Calculated properties

Calculations on Sc at the (221)[1-10] Σ9 STGB of fcc Cu (GB solute coverage = 1.3 atoms nm⁻²) with r2SCAN meta-GGA (remark: this method missed its lab check) yield a most negative segregation energy among the sites, from the most stable site in bulk Cu (negative = attractive) of -0.62 eV.